Calculated properties

Calculations on a surface Si atom (bonded to H and 2 Si, and to P of the adsorbate; 1.5 Å below the adsorbate-free surface's top heavy atom) beside reacted PCl3 (split into Cl2P (on Si) and Cl (on Si)) on OH/H-terminated Si(100)-(2×1) (one of each per dimer, all OH on the same side of the dimer row) (areal coverage of 0.85 per square nanometer) with r2SCAN on r2SCAN+rVV10 geometries (remark: the surface is metastable, as it has a lower form; other products may be lower) yield a Bader atomic charge q(Si) in the electronic ground state of 0.93 e and a Si Bader charge (core-hole state, incl. hole charge) of -0.37 e.